{"compound": "*H₂O + *I → *HI + *OH on Mo(111)", "method": "harmonic transition-state theory on RPBE//rev-vdW-DF2", "log10 k_fwd (s⁻¹ per site, unit coverages) at 200 °C": -3.3, "log10 k_fwd (s⁻¹ per site, unit coverages) at 300 °C": -0.6, "log10 k_fwd (s⁻¹ per site, unit coverages) at 400 °C": 1.3, "log₁₀(k_−1/s⁻¹), reverse step, per site with θ = 1 for each reacting adsorbate, T = 300 °C": 12.2}